We ran DFT (PBE) on a 2D slab of MoZrS4 (lattice parameters set to HfZrS4 values) and found that its calculated band gap is 0.00 eV.
We ran DFT (PBEsol) on LiPd in No. 187 and found that its electronic DOS in a window of about ±0.2 eV centered on the Fermi energy is 0.331 states/eV per atom, its ⟨vF⟩ is 7.451 10⁵ m/s, its VRH shear modulus G is 38.74 GPa, its Hill Young's modulus EH is 102.0 GPa, its C11 is 190.5 GPa and its C12 is 92.33 GPa.
When TiNbGe2 in No. 65 (-1.5% biaxial strain parallel to (001), zero out-of-plane strain) is calculated with DFT (PBE), the electronic DOS in a window of about ±0.2 eV centered on the Fermi energy is 0.538 states/eV per atom, the ⟨vF⟩ is 4.173 10⁵ m/s, the E_strain is 6.765 meV/atom and the mean in-plane normal stress in the tension-positive convention is -4.405 GPa.
We ran r2SCAN+rVV10 on ordered Ga0.5Al0.5P in No. 115 and found that its C33 is 140.5 GPa, its C44 is 69.14 GPa, its νH is 0.252, its empirically estimated Vickers hardness is 8.160 GPa, its polycrystalline P-wave velocity is 7.086 km s⁻¹ and its polycrystalline shear wave velocity is 4.080 km s⁻¹.
When NaWOH3 in No. 2 is calculated with DFT (PBE), the electronic DOS in a window of about ±0.4 eV centered on the Fermi energy is 0.265 states/eV per atom.
We ran MACE-MPA-0 (machine-learned potential) on TaZr3C4 in P-6m2 and found that its volume is 14.6 A^3/atom.
We ran Tersoff (force field) on Ge2Si in No. 12 (+1% biaxial strain parallel to (010), zero out-of-plane strain) and found that its E_strain is 2.747 meV/atom and its mean in-plane normal stress in the tension-positive convention is 1.970 GPa.
When TlGaAlP3 in No. 44 is calculated with MACE-MPA-0 (machine-learned potential), the softest optical mode frequency at q = 0 (negative if unstable) is 57.88 1/cm.